1. Tl5Cd2Cl12 (C2/m): HSE calculated band gap in one spin channel 2.23 eV
2. hexagonal Ce<sub>4</sub>OS<sub>6</sub> (P6<sub>3</sub>mc): HSE calculated band gap in one spin channel 3.31 eV